DFT results

r²SCAN gives TlBaScF6 (P312) a principal EFG component Vzz at the Tl site of 10.1 ×10²¹ V/m², a ηQ(Tl) of 0.00, a principal EFG component Vzz at the Ba site of 2.46 ×10²¹ V/m², a ηQ(Ba) of 0.00, an unsigned quadrupole coupling constant (QCC) of Ba of 14.1 MHz and a highest nuclear quadrupole resonance frequency of barium of 7.03 MHz. r2SCAN+rVV10 predicts that monoclinic Rb3SbCl6 (P21/c, monoclinic) has an atomic volume of 33 Å³/atom. r²SCAN predicts that HfRhPdPt (Pmmm) has a C11 of 333 GPa, a C12 of 173 GPa, a C13 of 184 GPa, a C22 of 322 GPa, a C23 of 179 GPa and a C33 of 330 GPa. r²SCAN predicts that hexagonal Ga4Ag6Ca (P-6m2, hexagonal) has a density of states at the Fermi level of 0.36 per eV per atom. r2SCAN shifted to the HSE06 gap+SOC predicts that trigonal ZnMgPbF6 (P-31c, trigonal) has an ordinary index no at 589 nm (E ⊥ c) of 1.60 and a n (E ∥ c, λ = 589 nm) of 1.61. r2SCAN+U predicts that rhombohedral EuCo2As2O8 (R-3, rhombohedral) has an average Bader volume of Eu of 19.3 Å^3, an average Bader volume of Co of 8.8 Å^3, an average Bader volume of As of 7.7 Å^3 and an average Bader volume of O of 13.2 Å^3. r²SCAN gives monoclinic In3RhSc6 (P21/m, monoclinic) a 3d-projected local density of states at the Fermi level per eV per scandium atom of 0.72, a 4d-projected local density of states at the Fermi level per eV per rhodium atom of 0.40, a 5s-projected local density of states at the Fermi level per eV per indium atom of 0.033 and a 5p-projected local density of states at the Fermi level per eV per indium atom of 0.24. r²SCAN gives SrGaTeO6 (P-31c) a calculated E_gap of 0.0 eV. GW (G₀W₀@r2SCAN) gives orthorhombic ZnCd2MgO4 (Imma, orthorhombic) a Z_VBM of 0.76 and a CBM quasiparticle weight Z of 0.82. r2SCAN+U+rVV10 shifted to the HSE06 gap gives monoclinic FeCsI3 (C2/c, monoclinic) a n∞ of 2.01, an ion-clamped dielectric constant of 4.06, an index of refraction at 589 nm of 2.09, a double refraction at long wavelengths of 0.046, a birefringence (λ = 589 nm) of 0.061 and a νd of 18. r²SCAN gives Y2Au5Zn5 (Pmmm) a 4d-projected local density of states at the Fermi level per eV per yttrium atom of 1.09, a 5d-projected local density of states at the Fermi level per eV per gold atom of 0.077 and a 3d-projected local density of states at the Fermi level per eV per zinc atom of 0.008. r²SCAN predicts that tetragonal Zn3Pt12Fe (P4/mmm, tetragonal) has an E_f of -0.4 eV/atom. r2SCAN+U predicts that orthorhombic PaCoLiO4 (Imma, orthorhombic) has a net spin moment of 0.0 Bohr magnetons per atom. r2SCAN+SOC predicts that Rb2LaAcSe4 (P2/m) has a band gap Eg including spin-orbit coupling (r2SCAN) of 2.57 eV. r²SCAN predicts that tetragonal Mn2CrAsN (I-42m, tetragonal) (remark: metallic, and in good metals electrons carry most of the heat) has a bulk modulus divided by modulus of rigidity of 1.78, a longitudinal elastic wave velocity (vl) of 4.95 km s⁻¹, a transverse acoustic velocity of 2.81 km s⁻¹, a vm of 3.12 km s⁻¹, a characteristic Debye temperature Θ of 392 K and a minimal lattice thermal conductivity (k_min) of 1.0 W m-1 K-1. r²SCAN gives La4Rh3Ga16 (P4/mmm) a nearest-neighbour Rh–Ga distance of 2.55 Å, a smallest gallium–gallium separation d_min of 2.61 Å and a nearest-neighbour La–Ga distance of 3.11 Å.